When Sb in place of one Rh atom 1.8 Å below the Rh(100) surface is calculated with RPBE on rescaled rev-vdW-DF2 geometries (remark: the same calculation in rev-vdW-DF2 missed its lab check on pure metals), the substitution energy (Sb taken from gaseous SbH3 minus 3/2 H2, Rh returned to solid Rh) is -1.46 eV and the segregation energy (from the like site 3.7 Å deep, negative if this site is favored) is -0.15 eV.

We ran RPBE on H at the coincidence interface of Cu(111) with bcc Ta(110) (one solute atom per 0.78 nm², matched at 14:10 surface cells, rotated by 10.2°, Ta strained by 3.1% and -2.7%) (remark: not checked against measurements; an idealized interface, with no sites tried inside the Ta) and found that its segregation energy from an interstitial site in bulk Cu (negative if bound) (most stable site) is -0.75 eV.

When one NH3 molecule in a-C:H network whose H atomic fraction is 36% (represented by C₉₆H₅₄) (at one cell's bottleneck, centred 1.77 Å from the nearest atom of the undisturbed glass, closest contact H to H 1.65 Å, at the transition state) is calculated with r²SCAN+rVV10 (remark: the glass is a bond-switching model; for the intact gas, which may also react with the glass), the Bader charge of the molecule is 0.00 e, the longest bond length in the molecule is 1.016 Å, the largest displacement of an atom of the glass is 0.42 Å and the strain energy of the glass is 0.35 eV.

We ran PBEsol on polar orthorhombic (Pca21) Hf0.5Zr0.5O2 with Si on 3.12% of the cation sites and uncompensated vacancies on 1.56% of the O sites (stress-free, one quasi-random Zr16Hf15SiO63 cell) (remark: not checked against measurements) and found that its lattice constant a is 5.247 Å, its lattice constant b is 5.024 Å and its lattice constant c is 5.062 Å.

When the bcc Mo(110) / Ta-terminated CuAl2-type Ta2Si(110) junction (listed from the bottom up, matched at 10:3 surface cells, strained by up to 2%, each crystal's close-packed rows turned from the last one's by 1°) is calculated with r²SCAN (remark: an idealized interface), the net Bader charge per area of the lower Mo is -0.4 e/nm² and the net Bader charge per area of the upper Ta2Si is 0.4 e/nm².

When gaseous Re(NH2) (name: amidorhenium) is calculated with binary-encounter-Bethe (BEB) theory on Hartree-Fock orbitals with an ωB97M-V threshold (remark: not checked against measurements; Hartree-Fock's electronic state may differ from DFT's), the electron-impact ionization rate coefficient (Maxwellian electrons, kT = 2 eV) is 8e-16 m³/s, the electron-impact ionization rate coefficient (Maxwellian electrons, kT = 3 eV) is 4.2e-15 m³/s, the electron-impact ionization rate coefficient (Maxwellian electrons, kT = 5 eV) is 1.9e-14 m³/s and the electron-impact ionization rate coefficient (Maxwellian electrons, kT = 10 eV) is 7.5e-14 m³/s.

We ran r²SCAN on a Ga atom (bonded to 4 O; 3.55 Å from the defect) at an O vacancy holding one H (charge -1; as H on metal; the missing O was bonded to 1 In and 3 Ga; nearest metals In at 2.0 Å, Ga at 2.1 Å, Ga at 2.2 Å, Ga at 2.4 Å and Ga at 3.2 Å) in amorphous oxide of In and Ga in the atomic ratio 1:2 (remark: not checked against measurements; a learned potential made the glass; metals trap two of the electrons, and in HSE06 such forms are almost never as stable as charge +1; without the cell's charged background, about 0.2 eV higher per unit of positive charge; with the core hole its sign may differ) and found that its initial-state Ga 1s binding-energy shift (relative to its element's mean in the defect-free film) is 0.13 eV and its initial-state Ga 1s binding-energy shift (relative to the same atom without the defect) is 0.03 eV.

We ran HSE06 on substitutional indium (In_Al) near the interface in an amorphous Al₂O₃-on-InGaZn₄O₇ stack, both layers amorphous (0.2 Å into the amorphous InGaZn4O7 from interface 1, at a site bonded to 5 O, Fermi level at the VBM of amorphous InGaZn4O7, against tetragonal In and fcc Al) (remark: one site in one model; a hybrid's energy for a metal is a doubtful reference; not checked against measurements) and found that its formation energy (charge 0) is 3.80 eV.

We ran r²SCAN+rVV10 on bis(hexafluoroacetylacetonato)palladium adsorbed on α-cristobalite SiO2(101) with 4.9 single silanols per nm² (coverage 0.61 per nm², intact) and found that its net Bader charge on the adsorbate is -0.01 e and its vacuum level shift on adsorption is -0.52 eV.

We ran B3LYP-D4/C-PCM on the aqueous cleavage of the Si-O bond of Si(OH)2(O⁻)-OSiH3 (a cluster model of SiO2 in an alkali) by HF2⁻ (3 further explicit waters, etchant at 1 mol/L, associative path) (remark: this method missed its lab check; continuum solvation is poor at so high a charge) and found that its Gibbs energy rise at 25 °C (between the two points that set ωB97M-V's barrier) is 77.7 kJ/mol.

When (N₂)_i in a-GaZnO (Ga:Zn = 5:1) (at a site beside a void where it rests at charge 0 as an N2 molecule, with N bonded to no metal, and N bonded to no metal, Fermi level at the conduction band minimum, against N2 gas) is calculated with HSE06 (relaxed in HSE06) (remark: a learned potential made the glass; not checked against measurements; without dispersion; one site in one model), the formation energy (charge 0) is 0.88 eV.

When the N-N pair (NO–NO) in α-Al₂O₃ (in its lowest form at each charge) is calculated with HSE06 (remark: not checked against measurements), the transition level above valence band (+1/0) is 2.34 eV, the pressure coefficient of the transition level's height above the valence band (+1/0) is -11 meV/GPa and the pressure coefficient of the transition level's depth below the conduction band (+1/0) is 62 meV/GPa.

When the reaction cyclo[CH(CH2CH3)CH2CH2CH2CH2]* → cyclo[C(CH2CH3)CH2CH2CH2CH2]* + H* on Ru(10-11) is calculated with optB88-vdW//rev-vdW-DF2 (remark: not checked against measurements), the reaction energy (each species adsorbed separately) is 0.05 eV.

We ran DD-PBE0 on interstitial H in amorphous In-Ga-Zn oxide (In:Ga:Zn = 2:1:1) (remark: a learned potential made the glass; not checked against measurements; some of its traps are shallow in r2SCAN, and may ionise in a larger cell) and found that its standard deviation over sites of the transition level (+1/-1) is 0.29 eV and its standard deviation over sites of the transition level (+1/-1, after any downhill hop at each charge) is 0.29 eV.

We ran harmonic transition-state theory on RPBE//rev-vdW-DF2 on the bond scission of adsorbed CH₃N(CH₃)CH₂C(CH₂)O that gives CH₃N(CH₃)CHC(CH₂)O* and H* on copper (111) and found that its log10 of the forward rate constant in s⁻¹ (200 °C) is 9.0, its log10 of the forward rate constant in s⁻¹ (300 °C) is 10.0, its log10 of the forward rate constant in s⁻¹ (400 °C) is 10.7 and its log10 of the backward rate constant in s⁻¹ (300 °C, per site at unit coverages) is 10.4.

When an O atom (bonded to 1 In and 2 Ga; 2.57 Å from the defect) at an O vacancy holding one H (charge -1; as H on metal; the missing O was bonded to 1 In, 1 Ga and 2 Zn; nearest metals Ga at 1.7 Å, Zn at 2.0 Å, Zn at 2.4 Å, In at 3.1 Å and Ga at 3.2 Å) in amorphous-phase InGaZnO₄ is calculated with r²SCAN (remark: such values missed their lab check; a learned potential made the glass; it may ionize in a larger cell; metals trap two of the electrons, and in HSE06 such forms are almost never as stable as charge +1), the quadrupole coupling C_Q of ¹⁷O is 4.23 MHz and the field-gradient asymmetry η is 0.55.

We ran HSE06 on r²SCAN+rVV10 geometries on polar orthorhombic (Pca21) HfO2 with Ca on 3.12% of the cation sites and compensating vacancies on 1.56% of the O sites ((111) film at -2% biaxial strain, one quasi-random Hf31CaO63 cell, uniform polarization reversal with the polar and spacer layers swapping roles) (remark: not checked against measurements) and found that its switching barrier is 49.8 meV per formula unit.

We ran ωB97M-V/SMD//B3LYP-D4 with 12 explicit outer waters plus a DLPNO-CCSD(T) correction found without them on the aqueous equilibrium [Al(C2O4)(H2O)4]⁺ + C2O4²⁻ ⇌ [Al(C2O4)2(H2O)2]⁻ + 2 H2O (ligand, in any protonation state: oxalate) (remark: the same calculation in ωB97M-V/SMD missed its lab check; the method's mean absolute error on like measurements is 2.3 log units) and found that its log10 of the binding constant at 25 °C is 5.7.

We ran ωB97X-D3(BJ) on gaseous TiCl3(StBu)⁻ (doublet, anion of: (tert-butanethiolato)trichlorotitanium) and found that its highest Hirshfeld spin population on one Cl atom is 0.04 and its Hirshfeld spin population on the tert-butanethiolato ligand is 0.04.

We ran HSE06 on cation–anion codoped Pca2₁ HfO₂ (Ta on 6.25% of cation sites, N on 3.12% of anion sites) (stress-free, one quasi-random Hf30Ta2O62N2 cell) (remark: not checked against measurements) and found that its Hill bulk modulus is 219 GPa and its Hill shear modulus is 119 GPa.

When the reaction O-H* + RuO4 → O* and (RuO4·H)* on Cu₂O(100) with 5.6 bridging OH/nm² (model of native copper oxide) (1.43 nm² cell, gas at 10 Pa) is calculated with transition-state theory on rev-vdW-DF2//r²SCAN+rVV10 (remark: this method missed its lab check on sticking probabilities; an electron probably moves on adsorption; its electronic state is in doubt), the log10 of the rate constant of the reaction from the adsorbed state in s⁻¹ (250 °C) is 6.5.

We ran DD-RSH-CAM on interstitial Ta (Taᵢ) in tausonite (SrTiO₃) (remark: a lower state may be missing; an unsure finite-size correction; a charge may not be stable; this method missed its lab check on levels) and found that its emission width at 300 K (hole capture at charge +4) is 0.80 eV.

When an O atom (bonded to 3 In and 1 Zn; 3.16 Å from the defect) at an O vacancy (charge +2; the missing O was bonded to 2 In and 1 Zn; nearest metals In at 2.6 Å, In at 2.6 Å, Zn at 2.9 Å, Ga at 3.1 Å and In at 3.5 Å) in amorphous oxide with a metal composition of In:Ga:Zn = 3:1:1 is calculated with r²SCAN (remark: such values missed their lab check; a learned potential made the glass; includes a lasting rearrangement of the glass), the quadrupole coupling C_Q of ¹⁷O is 1.40 MHz and the field-gradient asymmetry η is 0.43.

When gaseous SF5Cl (name: chloropentafluorosulfur) is calculated with ωB97M-V//ωB97X-D3(BJ), the change in the cation's energy on relaxing from the neutral's geometry is -0.88 eV and the change in the anion's energy on relaxing from the neutral's geometry is -1.78 eV.